First-principles data

C on Si's site near the interface of SiO2 on the polar faces of 4H-SiC (0.8 Å into the 4H-SiC from interface 1, the Si face, (0001), of 4H-SiC against SiO2, at a site bonded to 3 C + 1 O) was studied in DFT-r2SCAN (remark: one site in one model; a metastable level in HSE06; the same calculation in HSE06 missed its lab check), where its transition level above valence band of 4H-SiC (0/-1) equals 2.37 eV.